Computed values

| compound | symmetry | functional | ΔHf [eV atom⁻¹] |
|---|---|---|---|
| CsAlSi | P4/nmm | r²SCAN | -0.12 |